Computed values

the Ni3Sn4/Ge(100) interface was studied in r²SCAN with HSE06 band edges (remark: this method failed its lab check), where its n-SBH equals 0.68 eV and its p-SBH equals -0.03 eV. Im-3m Mo(111) on P-3m1 MgAl2C2(0001) was studied in r²SCAN+rVV10 with HSE06 band edges (remark: this method failed a lab check: a barrier's change between two metals on one substrate), where its n-SBH equals 1.29 eV and its p-SBH equals 1.23 eV. a TaB(001)/Sb(0001) stack was studied in r²SCAN+rVV10, where its ideal work of separation equals 1.96 J/m2, its minimum distance across the interface d_min equals 2.31 Å and its V_CPD equals -0.56 eV. Within r²SCAN+rVV10 with HSE06 band edges, Tm(10-11) on top of SnO2(110) (remark: this method failed a lab check: a barrier's change between two metals on one substrate; 4f levels left out) is found to have an n-SBH of -0.67 eV and a p-SBH of 3.52 eV. Within r²SCAN with HSE06 band edges, crystalline BeNi on amorphous HfO2 (remark: a learned potential made the glass; doubtful) is found to have a p-SBH of 3.806 eV. Within r²SCAN+rVV10, a CuTe(001)/CuInTe2(001) stack (remark: this method failed a lab check: work of separation) is found to have an ideal work of separation of 0.16 J/m2. Within r²SCAN+rVV10, a body-centered cubic W(110)/SrIn2P2(0001) stack (remark: this method failed a lab check: work of separation) is found to have an ideal work of separation of 2.44 J/m2. Within r²SCAN+rVV10, a LaPb3(100)/Fe2O3(10-11) stack is found to have a minimum distance across the interface d_min of 2.13 Å and an interface dipole potential of -1.89 eV.